Calculations on Bi1 Ga4 P1 Sb2 [#25] with HSE06 (remark: without LO-TO splitting) yield a top zone-centre optical mode of 335 cm⁻¹. With r²SCAN, we obtain for Cu2 Ga2 Se1 Te3 [#5] (under biaxial strain of -2.4% in the (001) plane) (remark: without LO-TO splitting) a top zone-centre optical mode of 233 cm⁻¹. Calculations on Mg3 Pb1 Se1 Te3 [#156] (same cell size and shape as HgMg3SeTe3) with PBEsol (remark: without LO-TO splitting) yield a top zone-centre optical mode of 309 cm⁻¹. Calculations on Se1 Te2 Zn3 [#156] with r²SCAN yield a directionally averaged hole effective mass (harmonic mean) of 0.242 m0. Calculations on MgCdSn2P2As2 [P1] with HSE06 yield a calculated VBM–CBM gap of 1.2 eV. With r2SCAN+D3(BJ), we obtain for Ga3 In3 S3 Se1 Te2 [#157] a V/N of 27 Å³/atom. Calculations on ScPdSi [Pnma] with PBEsol (remark: without LO-TO splitting) yield a top zone-centre optical mode of 360 cm⁻¹. Calculations on cubic iron(II,III) oxide (under uniaxial strain of +3% in the [001] direction) with SevenNet-0 (machine-learned potential) yield an elastic strain energy of 2.621 meV atom⁻¹ and a uniaxial stress (tension positive) of 2.648 GPa. Calculations on MgIrPtZn [F-43m] with PBEsol (remark: without LO-TO splitting) yield a top zone-centre optical mode of 332 cm⁻¹. With PET-OMAD-S+D3(BJ) (machine-learned potential), we obtain for the copper zirconium selenide Cu2ZrSe3 [#12] an incompressibility of 62 GPa. With r²SCAN, we obtain for MoRu3 [P63/mmc] (on the lattice of MoCo3) an electronic density of states near the Fermi level (within about 0.2 eV) of 0.728 states/eV per atom. With HSE06, we obtain for the tantalum niobium nitride TaNb3N4 [#8] a conduction-band effective mass of 0.46 m0. Calculations on the magnesium aluminum telluride MgAl2Te4 [#166] with PBEsol+D3 yield an elastic constant C13 of 13.10 GPa, an elastic constant C33 of 45.93 GPa, an elastic constant C44 of 9.01 GPa and a ν_VRH of 0.308. With r²SCAN, we obtain for the indium tin oxide InSnO2 [#166] a cell parameter a of 3.278 Å, a c lattice constant of 20.35 Å, a ρ of 6.986 g/cc and a mean distance to the closest neighbouring atom of 2.214 Å. With r²SCAN, we obtain for monoclinic indium tantalate (sheared by +2.25% between the [100] and [010] axes) an ε(0) of 17. Calculations on the copper germanide Cu5Ge [#155] (under biaxial strain of +0.8% in the (0001) plane) with HSE06 (remark: without LO-TO splitting) yield a top zone-centre optical mode of 226 cm⁻¹. With PBEsol, we obtain for the titanium zirconium nitride TiZr5N6 [#123] a formation energy from the elements of -1.9 eV per atom. Calculations on intermetallic LiZrPtIn [#216] with PET-OMat-S (machine-learned potential) yield a longitudinal wave speed cL in a polycrystal of 4.586 km/s, a transverse wave speed cT in a polycrystalline solid of 2.550 km/s and a Debye temperature derived from elastic moduli of 325.7 K. With MACE-MPA-0 (machine-learned potential), we obtain for Al2In2N2PAs [Pmm2] (+2% biaxial strain in the (100) plane) (remark: doubtful: it relaxed to a cell whose proportions differ from the given one's by over 8%) a lowest optical phonon frequency at Γ (imaginary shown as negative) of 64.36 cm⁻¹. Calculations on intermetallic Nb2Mo4IrPt [#47] with r²SCAN yield a cell parameter a of 5.022 Å, a cell length b of 5.029 Å, a c lattice constant of 5.055 Å, a ρ of 12.45 g/cc and a mean distance to the closest neighbouring atom of 2.565 Å. Calculations on the hafnium titanium carbide HfTi2C3 [#156] with GLLB-SC yield a conduction-band effective mass of 0.55 m0. Calculations on the lithium silver tantalum selenide LiAgTa2Se6 [#146] with HISS yield a calculated lowest direct band-gap energy E_dir of 1.622 eV. Calculations on As2 Cr3 O2 Sr2 [#119] (pressure: 4 GPa) with PBEsol yield a V/N of 15 Å³/atom. Calculations on intermetallic Mg2NiPd [#225] with LDA yield an electronic density of states near the Fermi level (within about 0.2 eV) of 0.505 states/eV per atom and an average Fermi velocity of 5.892 10⁵ m/s.